First-principles data

According to r²SCAN+rVV10, rs-AlN with 4.17 cation% Zn and 2.08 cation% V (stress-free, one quasi-random Al45Zn2VN48 cell) has an effective coordination number of aluminum of 6.0, an average bond length lav of Al of 2.020 Å, an effective coordination number of vanadium of 5.7, an average bond length lav of V of 1.976 Å, an effective coordination number of zinc of 6.0 and an average bond length lav of Zn of 2.121 Å.
According to B2GP-PLYP-D3(BJ)//ωB97X-D3(BJ), the gas-phase electron-impact dissociative ionization TaCl₂Br₂ + e⁻ → Br⁺ + TaCl₂Br + 2e⁻ (remark: not checked against measurements; a ground state's spin is unsure) has a thermodynamic threshold energy at 0 K of 15.60 eV.
According to RPBE, a 6-atom Co cluster on θ-TaN(0001), with a full layer of NH in the places of the next N (lowest form found, unreacted with the surface) (remark: the same calculation in r2SCAN+rVV10 missed its lab check; rests on an intact structure that is metastable against reacting with the surface; an idealized termination) has a binding energy per atom relative to isolated adatoms (positive = bound) of 0.43 eV, an E_detach (one atom to an isolated adatom) of 0.50 eV, an energy per atom relative to the bulk metal of 1.92 eV, an E_bind per atom, free-atom reference (positive = stable) of 2.43 eV, a reaction energy for dissociation into adsorbed fragments of 4 and 2 atoms of 0.74 eV and a reaction energy for dissociation into adsorbed fragments of 3 and 3 atoms of -1.37 eV.
According to DD-PBE0 on HSE06 geometries, the complex formed by a tin-on-indium substitution and a zinc monovacancy in InGaZnO₄ (space group P2/m) (Ga and Zn ordered in rows, charge 0, spin 1/2, on the In site with 6 O at a mean 2.19 Å, about C1 symmetry, nucleus: O with 2 Ga at 1.89 to 1.91 Å and 1 Zn at 2.04 Å, 2.71 Å from the atom with the most spin) (remark: this charge is never the stable one) has an isotropic ¹⁷O HFCC of -2.65 MHz, an axial component of the ¹⁷O hyperfine tensor, (A∥ − A_iso)/2 of -5.86 MHz, a ¹⁷O quadrupolar coupling constant CQ of 4.60 MHz and a N↑ − N↓ in the atom's Voronoi cell of 0.029 electrons.